BaMo$_{0.5}$Nb$_{0.5}$O$_{3}$ (Pm$\bar{3}$m), random substitutional alloy | r2SCAN+U | volume per atom 13.9 Å³ per atom
Bi$_{10}$Te$_{3}$ (R$\bar{3}$m) | r2SCAN+rVV10 | volume per atom 35.3 Å³ per atom
Mg4Cu5Zn (P4/mmm) | DFT-r2SCAN | volume per atom 14.6 Å³ per atom
NbKH$_{2}$Cl$_{8}$ (P$\bar{1}$) | r2SCAN+rVV10 | volume per atom 23.9 Å³ per atom
RbHg3Cl7 (C2/m) | r2SCAN+rVV10 | volume per atom 27.1 Å³ per atom
Ti$_{0.25}$Sn$_{0.75}$S$_{2}$ (Fd$\bar{3}$m), random substitutional alloy | DFT-r2SCAN | volume per atom 22.9 Å³ per atom
GaMoTaTi (P4mm) | DFT-r2SCAN | volume per atom 16.1 Å³ per atom
telluronevskite (Bi3TeSe2) (P-3m1) | r2SCAN+rVV10 | volume per atom 31.6 Å³ per atom
CaNiO3 (P63mc) | DFT-r2SCAN | volume per atom 11.2 Å³ per atom
V$_{0.25}$Ta$_{0.75}$B$_{2}$ (P6/mmm), random substitutional alloy | DFT-r2SCAN | volume per atom 8.8 Å³ per atom
TiZr$_{3}$Pb$_{4}$O$_{12}$ (I4mm) | DFT-r2SCAN | volume per atom 14.2 Å³ per atom
TiZrCu (I4/mmm), random substitutional alloy | DFT-r2SCAN | volume per atom 17.3 Å³ per atom